{"compound": "Zr₅S₈", "space_group": "#166", "system": "neutral Zr-site vacancy (V_Zr) (site 2 of 3), 26 atoms per supercell", "method": "HISS", "electronic density of states near the Fermi level (within about 0.4 eV) [states/eV per atom]": 0.174}
{"compound": "Ba₂Au₃Sn₄Ge", "space_group": "#115", "method": "r2SCAN+SOC", "electronic density of states near the Fermi level (within about 0.4 eV) [states/eV per atom]": 0.355}
{"compound": "SrCoGa₅", "space_group": "#123", "system": "La dopant on a Sr site (La_Sr), 1 out of 4", "method": "HSE06", "electronic density of states near the Fermi level (within about 0.4 eV) [states/eV per atom]": 0.293}
{"compound": "Mg₄La₂PtPd", "space_group": "#38", "system": "Lu dopant on a La site (Lu_La) (next to 10 Mg and 3 Pd), 1 out of 6", "method": "HSE06", "electronic density of states near the Fermi level (within about 0.4 eV) [states/eV per atom]": 0.454}
{"compound": "LaPdIn₄Ga₂", "space_group": "#123", "system": "Mg dopant on an In site (Mg_In), 1 out of 16", "method": "r2SCAN", "electronic density of states near the Fermi level (within about 0.4 eV) [states/eV per atom]": 0.285}
{"compound": "AsP₃", "space_group": "#160", "method": "r2SCAN+D3(BJ)", "electronic density of states near the Fermi level (within about 0.4 eV) [states/eV per atom]": 0.176}
{"compound": "cubic perovskite BaMoO3", "space_group": "Pm-3m", "system": "Te substituting for Mo, 12.5% Te", "method": "r2SCAN+D3(BJ)+SOC", "remark": "doubtful: the cell's symmetry or starting geometry may have kept it from a lower structure", "electronic density of states near the Fermi level (within about 0.4 eV) [states/eV per atom]": 0.367}
{"compound": "SrPt4Ge12", "space_group": "Im-3", "system": "Au substituting for Pt, 25% Au", "method": "r2SCAN+SOC", "remark": "doubtful: the average over energy may be far from the value at the Fermi level itself, and can even change the other way", "electronic density of states near the Fermi level (within about 0.4 eV) [states/eV per atom]": 0.427}